Calculations on ScNiAl2 [#123] with r2SCAN yield a volume per atom of 15 Å³ per atom. With r2SCAN, we obtain for ordered Ga0.5Al0.5F2 [#9] a ρ of 3.63 g/cm3, an energy above the convex hull of competing phases of 105 meV per atom and a cohesive energy per atom of 4.76 eV/atom. With r2SCAN, we obtain for CrNiAs2 [#164] a heat of formation of -0.3 eV/atom. Calculations on SnGe2Te3 [P3m1] with r²SCAN+rVV10 yield a ρ of 6.02 g/cm3, an energy above the convex hull of competing phases of 39 meV per atom, a cohesive energy per atom of 3.28 eV/atom and a density of states at the Fermi energy of 0.08 per eV per atom.